LaCl3(10-10), ligand transfer Cl* + HCOOH → HCOO* + HCl, which hands HCOO to a top La atom (originally bonded to 8 Cl), 1.96 nm² cell
functional: rev-vdW-DF2//r2SCAN+rVV10
remark: r2SCAN+rVV10 missed its lab check on barriers
forward activation barrier starting from the adsorbed reactant: 1.26 eV
transition-state energy relative to the separated reactants: 0.26 eV
reverse barrier (from the adsorbed state): 0.79 eV

α-cristobalite SiO2(101) with 4.9 single silanols per nm², reaction O-H* + AlH3(NMe3) → O-AlH2(NMe3)* + H2 (first ligand exchange), 1.63 nm² cell
functional: HSE06-D3(BJ)//r2SCAN+rVV10
remark: r2SCAN+rVV10 missed its lab check on barriers
E(TS) − E(adsorbed reactants): 0.43 eV
transition-state energy relative to the separated reactants: -0.40 eV
reverse activation energy relative to the adsorbed products: 1.65 eV

Ge(111) whose top-layer Ge atoms each carry one H, etch step (*Ge)3GeBr + H2O(g) → (*Ge)2GeBr(OH) + *GeH (H2O breaking the Ge-Ge back bond), 1.25 nm² supercell
functional: rev-vdW-DF2//r2SCAN+rVV10
remark: r2SCAN+rVV10 missed its lab check on barriers
forward activation barrier starting from the adsorbed reactant: 2.22 eV
transition-state energy relative to the separated reactants: 2.03 eV
transition-state energy relative to the final state, E$_{TS}$ − E$_{FS}$: 1.13 eV

2×1-reconstructed Si(100) surface with each dimer atom capped by a single hydrogen atom, reaction Si-H* + Si(OEt)4 → Si-OEt* + SiH(OEt)3 (ligand's swap with surface hydrogen), cell area 1.18 nm²
functional: HSE06-D3(BJ)//r2SCAN+rVV10 with a ωB97M-V cluster correction
remark: not checked against measurements; a lower path may exist
E(TS) − E(adsorbed reactants): 1.39 eV
transition-state energy relative to the separated reactants: 0.72 eV
reverse activation energy relative to the adsorbed products: 0.87 eV
overall barrier E$_{b}$ (biggest climb from any state to a downstream state, up to and including desorption): 1.39 eV

β-Si$_{3}$N$_{4}$(0001) with NH$_{2}$ and NH coverages of 6.0 and 6.0 nm⁻², etch step (*N)GeF3 + HF(g) → *NH + GeF4(g) (HF breaking the last Ge-N back bond; once the site has reacted with 2 HF; Ge in place of the reacting Si atom; the site also has a dative bond to *NH; the site also has a dative bond to *NH2), cell area 1.50 nm²
functional: r2SCAN+rVV10
remark: this method missed its lab check on barriers; a higher saddle may lie on the way; other bonds change too; the reference surface relaxed to a lower form
E(TS) − E(adsorbed reactants): 1.64 eV
transition-state energy relative to the separated reactants: 0.89 eV

AlN(10-10) clean surface, reaction GeH4(g) → GeH3* + H* (dissociative adsorption; GeH3 goes to the N atom and H to the Al atom) at two bonded surface atoms (bare Al and bare N), 1.23 nm² supercell
functional: rev-vdW-DF2//r2SCAN+rVV10
remark: r2SCAN+rVV10 missed its lab check on barriers
surface reaction barrier from the adsorbed reactant, E$_{act}$: 0.32 eV
transition-state energy relative to the separated reactants: -0.17 eV
reverse barrier height E$_{b}$,rev: 1.71 eV

bare Pt(111) surface, reaction TiCl4 → TiCl3* + Cl* (dissociative adsorption), 1.07 nm² supercell
functional: RPBE//r2SCAN+rVV10
remark: r2SCAN+rVV10 missed its lab check on barriers; its electronic state is in doubt
surface reaction barrier from the adsorbed reactant, E$_{act}$: 0.23 eV
transition-state energy relative to the separated reactants: 0.59 eV
reverse barrier height E$_{b}$,rev: 0.12 eV
overall energy barrier (largest rise from any state to a later one): 0.59 eV

monolayer MoSe2, etch step ClF3(g) → ClF2 (near the surface, with no covalent bond to it) + F (on 1 Se), where the ClF2 is held as an anion (ClF3 breaking its Cl-F bond), cell area 1.51 nm²
functional: r2SCAN+rVV10
remark: not checked against measurements
E(TS) − E(adsorbed reactants): 0.23 eV
transition-state energy relative to the separated reactants: -0.21 eV
back-reaction barrier: 0.70 eV

otherwise clean InP(110), reaction SH* → S* + H* (decomposition of an adsorbed fragment; the group's H moves to a surface P atom that is three or more bonds from its site, and its S atom bonds to a surface In atom that is two bonds from its site) at two bonded surface atoms (In-SH and P-H), 1.47 nm² cell
functional: HSE06-D3(BJ)//r2SCAN+rVV10
remark: r2SCAN+rVV10 missed its lab check on barriers
forward barrier from the beginning of the reaction path: 0.65 eV
ΔE‡_rev, largest rise from a minimum to a saddle: 0.09 eV

bare bixbyite In2O3(111), ligand transfer O* + POCl3 → O-POCl2* + Cl*, which hands Cl to a top In atom (originally bonded to 5 O), 1.78 nm² cell
functional: HSE06-D3(BJ)//r2SCAN+rVV10
remark: not checked against measurements; the ligand ends on another atom
barrier height measured from the initial state of the reaction path: 0.31 eV
transition-state energy relative to the separated reactants: -0.84 eV
transition-state energy relative to the final state, E$_{TS}$ − E$_{FS}$: 2.49 eV
overall barrier (largest rise from any state to a later one): 0.31 eV

Si0.5Ge0.5(100)-(2×1), with one H on each dimer atom, reaction Si-H* + InMe3 → Si-InMe2* + CH4 (ligand exchange on a hydrogen-ended surface), 1.22 nm² cell
functional: HSE06-D3(BJ)//r2SCAN+rVV10
remark: not checked against measurements; one random arrangement of the alloy
surface reaction barrier from the adsorbed reactant, E$_{act}$: 1.08 eV
transition-state energy relative to the separated reactants: 0.42 eV
reverse activation energy from the adsorbed products: 2.02 eV
max(E$_{j}$ − E$_{i}$) over all states i and later states j of the reaction path, including the desorbed state: 1.08 eV

BPSG oxide with atomic ratios B/Si = 3/14 and P/Si = 2/14 (simulation cell Si$_{28}$B$_{6}$P$_{4}$O$_{75}$), reaction P=O + HCl → P(Cl)-OH of one molecule with one P=O bond, at the bond with the lowest TS energy found
functional: rev-vdW-DF2 on r2SCAN+rVV10 geometries
remark: barely checked against measurements; the glass is a bond-switching model; probably about 0.2 eV too low, to judge by coupled cluster on molecules; the molecule may have easier ways to react
reaction barrier measured from the molecule's most stable state beside the bond: 1.02 eV

fivefold-coordinated site on the α-AlF$_{3}$ (01-12) surface, ligand transfer F* + HCl → Cl* + HF, which hands Cl to a top Al atom (originally bonded to 5 F), 1.92 nm² supercell
functional: rev-vdW-DF2//r2SCAN+rVV10
remark: r2SCAN+rVV10 missed its lab check on barriers; no saddle was found; the ligand ends on another atom
forward activation barrier starting from the adsorbed reactant: 1.29 eV

GaN(0001), with three Cl for every four top Ga atoms, etch step *GaCl2 + *N + HF(g) + H2O(g) → *GaCl2-F + *N-H + H2O(g), where F is shared with Ga (HF splitting its H-F bond over GaCl2 and N, with H2O as the proton's relay), 1.05 nm² cell
functional: rev-vdW-DF2//r2SCAN+rVV10
remark: not checked against measurements; a higher saddle may lie on the way; other bonds change too; the polar slab has an unscreened field; the saddle covers only a later part of the step
forward activation barrier starting from the adsorbed reactant: 2.38 eV
transition-state energy relative to the separated reactants: 1.13 eV

hydroxylated α-Al2O3(0001), with 15.3 bridging OH per nm², reaction O-InMe2* + H2O → O-InMe(OH)* + CH4 (co-reactant's ligand exchange; following O-H* + InMe3 → O-InMe2* + CH4; the grafted In is bonded to one O and one OH of the surface), 1.37 nm² cell
functional: RPBE//r2SCAN+rVV10
remark: r2SCAN+rVV10 missed its lab check on barriers
E(TS) − E(adsorbed reactants): 0.99 eV
transition-state energy relative to the separated reactants: 0.71 eV
reverse activation energy relative to the adsorbed products: 1.38 eV

otherwise clean Ge(001)-2×1, reaction SiH3* → SiH2* + H* (decomposition of an adsorbed fragment; the group's H moves to a surface Ge atom that is three or more bonds from its site, and its Si atom bonds to a surface Ge atom that is two bonds from its site) at the two atoms of one dimer (Ge-SiH3 and Sn-H), 2.56 nm² cell
functional: rev-vdW-DF2//r2SCAN+rVV10
remark: r2SCAN+rVV10 missed its lab check on barriers; a bare dimer is flat rather than buckled in some state; a spin crossing wasn't calculated; a structure isn't fully relaxed
E$_{a}$: 1.36 eV
reverse barrier height E$_{b}$,rev: 0.77 eV

hydroxylated monoclinic HfO$_{2}$(-111) with 2.3 terminal and 2.3 bridging OH/nm², reaction O-H* + VO(OiPr)3 → O-VO(OiPr)2* + iPrOH (first ligand exchange), 1.31 nm² supercell
functional: rev-vdW-DF2//r2SCAN+rVV10
remark: r2SCAN+rVV10 missed its lab check on barriers
surface reaction barrier from the adsorbed reactant, E$_{act}$: 0.39 eV
transition-state energy relative to the separated reactants: -1.73 eV

(110)-oriented GaP surface, otherwise free of adsorbates, reaction CH3* → CH2* + H* (decomposition of an adsorbed fragment; the group's H moves to a surface P atom that is three or more bonds from its site, and its C atom bonds to a surface Ga atom that is two bonds from its site) at two bonded surface atoms (Ga-CH3 and P-H), cell area 1.25 nm²
functional: RPBE//r2SCAN+rVV10
remark: r2SCAN+rVV10 missed its lab check on barriers
E$_{a}$: 2.92 eV
energy barrier in the reverse direction: 0.80 eV

bare Cu(111) surface, reaction MoF6 → MoF5* + F* (dissociative adsorption), 0.88 nm² supercell
functional: r2SCAN+rVV10
remark: this method missed its lab check on barriers; a higher saddle may lie on the way; its electronic state is in doubt; the path was followed in a higher electronic state
surface reaction barrier from the adsorbed reactant, E$_{act}$: 0.88 eV
transition-state energy relative to the separated reactants: -0.66 eV
reverse barrier height E$_{b}$,rev: 0.22 eV

bare Co(0001) surface, reaction AlCl3 → AlCl2* + Cl* (dissociative adsorption), 0.84 nm² supercell
functional: RPBE//r2SCAN+rVV10
remark: r2SCAN+rVV10 missed its lab check on barriers; a barrierless path may exist; a higher saddle may lie on the way; the saddle covers only a later part of the step; the saddle may be that of another motion
forward barrier from the beginning of the reaction path: 0.10 eV
transition-state energy relative to the separated reactants: -0.61 eV

amorphous GeSe, reaction Ge-Se + HF → Ge-F + H-Se of one molecule with one Ge-Se bond, at the bond with the lowest transition state found
functional: r2SCAN on r2SCAN+rVV10 geometries
remark: barely checked against measurements; a learned potential made the glass; probably about 0.2 eV too low, to judge by coupled cluster on molecules; the attacked bond doesn't fully break
reaction barrier measured from the molecule's most stable state beside the bond: 0.57 eV

amorphous SiBCN with 8 at.% H (Si$_{28}$B$_{24}$N$_{54}$C$_{8}$H$_{10}$ model), reaction Si-C + CH3OH → Si-OCH3 + H-C of one molecule with one Si-C bond, for one representative 1.9 Å Si–C bond, attacked Si coordinated by 2 N and 2 C, leaving C by 2 B and 2 Si, at 95°, 115° and 130° to the breaking bond
functional: rev-vdW-DF2 on r2SCAN+rVV10 geometries
remark: barely checked against measurements; the glass is a bond-switching model; other bonds change too; this glass's gap and easiest reactions may be those of defects; probably about 0.2 eV too low, to judge by coupled cluster on molecules; includes the molecule's move from another atom, where it may react more easily; the attacked bond doesn't fully break
reaction barrier measured from the molecule's most stable state beside the bond: 2.46 eV

amorphous-phase TiSi$_{2}$O$_{6}$, reaction Si-O + NH3 → Si-NH2 + H-O of one molecule with one Si-O bond, at a representative 1.6 Å Si–O bond, with the attacked Si coordinated by 4 O, and the leaving O by 1 Si and 2 Ti at 100° and 151° to that bond
functional: rev-vdW-DF2 on r2SCAN+rVV10 geometries
remark: barely checked against measurements; a learned potential made the glass; other bonds change too; probably about 0.2 eV too low, to judge by coupled cluster on molecules; the search is unsure in glasses with a metal; includes the molecule's move from another atom, where it may react more easily; the attacked bond doesn't fully break
reaction barrier measured from the molecule's most stable state beside the bond: 1.95 eV

bare rutile GeO$_{2}$(110) slab, etch step PF3(g) → F (on 1 Ge) + PF2 (on 1 O) (PF3 breaking its P-F bond), cell area 1.07 nm²
functional: r2SCAN+rVV10
remark: not checked against measurements; sensitive to the slab's thickness
E(TS) − E(adsorbed reactants): 0.77 eV
transition-state energy relative to the separated reactants: -0.06 eV
back-reaction barrier: 1.45 eV
overall energy barrier (largest rise from any state to a later one): 0.77 eV